With r2SCAN+U+rVV10, we obtain for quadruple perovskite MnBi2Cs4Cl12 a cell volume per atom of 31 Å³ per atom.
Calculations on LiAlS2 in I-42d with r2SCANh yield a cell volume per atom of 20 Å³ per atom.
With DFT-PBE, we obtain for TbSI in Pca21, no. 29 a cell volume per atom of 29 Å³ per atom.
Calculations on LiIrTe2 in P-3m1 with r2SCAN+rVV10 yield a cell volume per atom of 22 Å³ per atom.
Calculations on Sr2CrMoO5 in I4mm with DFT-r2SCAN yield a cell volume per atom of 13 Å³ per atom.
With DFT-r2SCAN, we obtain for V2Fe3MgO8 in C2/m, no. 12 a cell volume per atom of 10 Å³ per atom.
Calculations on Fe4GeTe2 in R-3m, no. 166 with r2SCAN+rVV10 yield a cell volume per atom of 19 Å³ per atom.
Calculations on Al2ZnCu2Te5 in C2, no. 5 with DFT-r2SCAN yield a cell volume per atom of 28 Å³ per atom.
Calculations on Mg2Y3N4Cl in P-3m1, no. 164 with DFT-r2SCAN yield a cell volume per atom of 15 Å³ per atom.
Calculations on Sn2Pt2MnNb in I-42d, no. 122 with DFT-PBE yield a cell volume per atom of 21 Å³ per atom.
With DFT-r2SCAN, we obtain for V3Ba2F12 in R3, no. 146 a cell volume per atom of 16 Å³ per atom.
With DFT-r2SCAN, we obtain for InMgLu in P-62m, no. 189 a cell volume per atom of 24 Å³ per atom.
With DFT-PBE, we obtain for Co2ScSi2 in I4/mmm, no. 139 a cell volume per atom of 14 Å³ per atom.
Calculations on Th3Ir2CuGa3 in P-62m with DFT-r2SCAN yield a cell volume per atom of 21 Å³ per atom.
With r2SCAN+rVV10, we obtain for CoCuLa2O6 in R-3, no. 148 a cell volume per atom of 11 Å³ per atom.
Calculations on Al4Ni5Si6 in I4/mmm, no. 139 with DFT-r2SCAN yield a cell volume per atom of 14 Å³ per atom.